With r²SCAN, we obtain for CaBN [C2/m] a density ρ of 2.70 g/cm^3, a signed distance to the hull of all other phases (positive above) of 79 meV per atom, an energy of cohesion of 5.39 eV atom⁻¹ and an electronic density of states at the Fermi level N(EF) of 0.21 per eV per atom.